DFT results

[DFT-PBEsol] LiCuHgSiS4 [I-4]: frequency of the lowest Γ-point optical mode (negative values denote imaginary frequencies) = 49.52 1/cm
[DFT-PBEsol] YHfNi4Ga2 [P-6m2]: frequency of the lowest Γ-point optical mode (negative values denote imaginary frequencies) = 94.72 1/cm, e-ph resistivity at 300 K (I ∥ ab) = 17.54 μΩ cm, phonon-limited resistivity along the c axis at 300 K = 44.99 μΩ cm, λ = 0.375, electronic mean free path at T = 300 K = 5.457 nm
[DFT-PBEsol] MoP [P-6m2], +1% biaxial strain in the (11-20) plane: frequency of the lowest Γ-point optical mode (negative values denote imaginary frequencies) = 400.3 1/cm, λ = 0.276, electronic mean free path at T = 300 K = 10.72 nm
[DFT-PBEsol] AlBN2 [Pmn21], at 4 GPa: frequency of the lowest Γ-point optical mode (negative values denote imaginary frequencies) = 279.4 1/cm, isotropic average of the lattice thermal conductivity tensor at 300 K = 89.72 W m-1 K-1, mean phonon thermal conductivity κph at 300 K, excluding phonon-isotope scattering = 91.89 W m-1 K-1
[DFT-r2SCAN] trigonal LaPb2S3 [#164]: frequency of the lowest Γ-point optical mode (negative values denote imaginary frequencies) = 41.93 1/cm
[DFT-PBEsol] rhombohedral Ag2CaGe [#166]: frequency of the lowest Γ-point optical mode (negative values denote imaginary frequencies) = -48.11 1/cm
[DFT-PBEsol] Ba2CN2Br2 [C2/m], -1.5% biaxial strain in the (001) plane: frequency of the lowest Γ-point optical mode (negative values denote imaginary frequencies) = 59.50 1/cm, average electronic part of the relative permittivity = 3.508, n∞ (orientational average) = 1.873
[DFT-r2SCAN] rhombohedral AgK2Cs3Sb2 [#166], (0001) plane strained biaxially by -4.5%: frequency of the lowest Γ-point optical mode (negative values denote imaginary frequencies) = 43.09 1/cm
[DFT-r2SCAN] CsPN2 [Fd-3m]: frequency of the lowest Γ-point optical mode (negative values denote imaginary frequencies) = 153.3 1/cm
[PET-OMat-S+D3(BJ) (machine-learned potential)] 3R-molybdenum disulphide, +1.2% shear deformation between [1-100] and [0001]: frequency of the lowest Γ-point optical mode (negative values denote imaginary frequencies) = 283.4 1/cm
[SevenNet-l3i5 (machine-learned potential)] tetragonal WTiC [#109] (remark: doubtful: it relaxed to a cell whose proportions differ from the given one's by over 8%): frequency of the lowest Γ-point optical mode (negative values denote imaginary frequencies) = 114.2 1/cm
[DFT-r2SCAN] cubic AgMo3 [#223]: frequency of the lowest Γ-point optical mode (negative values denote imaginary frequencies) = 101.2 1/cm
[DFT-PBEsol] orthorhombic Rb3CsTeHI [#44], +4.5% shear deformation between [100] and [010]: frequency of the lowest Γ-point optical mode (negative values denote imaginary frequencies) = 25.08 1/cm, average electronic part of the relative permittivity = 3.574, n∞ (orientational average) = 1.891
[DFT-PBEsol] trigonal Zn7MgO8 [#156], +3% biaxial strain parallel to (0001), zero out-of-plane strain: frequency of the lowest Γ-point optical mode (negative values denote imaginary frequencies) = 93.30 1/cm
[DFT-HSE06] monoclinic AlIn3N3Sb [#8]: frequency of the lowest Γ-point optical mode (negative values denote imaginary frequencies) = 77.75 1/cm
[DFT-r2SCAN] Ba2BiSbO6 [C2/m]: frequency of the lowest Γ-point optical mode (negative values denote imaginary frequencies) = 44.33 1/cm, average electronic part of the relative permittivity = 4.902, n∞ (orientational average) = 2.214
[DFT-r2SCAN] rhombohedral SnNa2TeO6 [#146], uniaxially strained by +2% along [0001], zero transverse strain: frequency of the lowest Γ-point optical mode (negative values denote imaginary frequencies) = 142.3 1/cm, average electronic part of the relative permittivity = 3.066, n∞ (orientational average) = 1.751, refractive index difference ne − no = -0.198
[DFT-HSE06] rhombohedral Al3ZnTi2 [#166]: frequency of the lowest Γ-point optical mode (negative values denote imaginary frequencies) = 98.11 1/cm
[DFT-HSE06] tetragonal MoTa2Zr [#123]: frequency of the lowest Γ-point optical mode (negative values denote imaginary frequencies) = 77.92 1/cm
[DFT-PBEsol] BaFe2PAs [I4mm]: frequency of the lowest Γ-point optical mode (negative values denote imaginary frequencies) = 101.1 1/cm
[DFT-r2SCAN] cubic MoWV2 [#225], at 1.5 gigapascals: frequency of the lowest Γ-point optical mode (negative values denote imaginary frequencies) = 194.9 1/cm
[MACE-MPA-0+D3(BJ) (machine-learned potential)] orthorhombic Hg2BeO3 [#44]: frequency of the lowest Γ-point optical mode (negative values denote imaginary frequencies) = 27.66 1/cm
[PET-MAD-S 1.6 (machine-learned potential)] BaSiF6 [R-3m], +3% uniaxial strain along [0001]: frequency of the lowest Γ-point optical mode (negative values denote imaginary frequencies) = -45.58 1/cm
[PET-OMat-S+D3(BJ) (machine-learned potential)] rhombohedral Sc2SbAsO6 [#160], (10-10) plane strained biaxially by +0.8%: frequency of the lowest Γ-point optical mode (negative values denote imaginary frequencies) = 52.33 1/cm
[DFT-PBEsol] monoclinic ZnCd2PbSe4 [#6]: frequency of the lowest Γ-point optical mode (negative values denote imaginary frequencies) = 18.52 1/cm
[DFT-r2SCAN] SrNbNiAs2 [I-4m2]: frequency of the lowest Γ-point optical mode (negative values denote imaginary frequencies) = 75.00 1/cm
[rVV10] triclinic Sb2AsBi9 [#1]: frequency of the lowest Γ-point optical mode (negative values denote imaginary frequencies) = 27.55 1/cm
[DFT-PBEsol] stannite copper cadmium germanium selenide [#121], uniaxially strained by +1.6% along [100]: frequency of the lowest Γ-point optical mode (negative values denote imaginary frequencies) = 43.11 1/cm
[DFT-r2SCAN] tetragonal GaSb4P2As3 [#119]: frequency of the lowest Γ-point optical mode (negative values denote imaginary frequencies) = -37.83 1/cm
[DFT-r2SCAN] Au2HfCl2Br4 [C2/m]: frequency of the lowest Γ-point optical mode (negative values denote imaginary frequencies) = -27.24 1/cm, average electronic part of the relative permittivity = 3.743, n∞ (orientational average) = 1.935
[DFT-r2SCAN] RbBrF2 [R-3m]: frequency of the lowest Γ-point optical mode (negative values denote imaginary frequencies) = 67.40 1/cm
[DFT-PBEsol] tetragonal Pb2CdMgP4 [#82]: frequency of the lowest Γ-point optical mode (negative values denote imaginary frequencies) = 51.57 1/cm